Calculated properties

1. Hf3MgP4 (Pm-3m): HSE06 hybrid DFT formation energy -1.20 eV per atom
2. W2MoZrN2 (Amm2): MACE-MPA-0 (machine-learned potential) (remark: without LO-TO splitting) highest zone-center phonon frequency 504 cm⁻¹
3. AgPdHf4 (Cmmm): r2SCAN meta-GGA formation energy -0.30 eV per atom
4. La2C (P-3m1): PET-OMat-S (machine-learned potential) volume 27.5 Å³ per atom
5. ordered IrIn0.5Ga0.5 (P4/mmm): MACE-MPA-0 (machine-learned potential) bulk modulus 209 GPa
6. ZnSrBaGe (Amm2), on the lattice of BaSrSnGe: r2SCAN+D3(BJ)-ATM+SOC density of states within about 0.2 eV of the Fermi level 0.685 states/eV per atom, mean Fermi velocity 2.198 10⁵ m/s
7. Fe3Ge (Pm-3m), -2% uniaxial strain along [111]: BEEF-vdW net magnetic moment 1.63 μB per atom [expt.: unstrained Fe3Ge (cubic, Pm-3m): saturation moment per atom 1.65 μB]
8. CdPbBr2I2 (C2/m): DFT-LDA hole mass (harmonic mean over directions) 0.648 m_e, shear modulus (Hill average) 8.59 GPa, Young's modulus (Hill average) 22.32 GPa, Poisson's ratio (Hill average) 0.299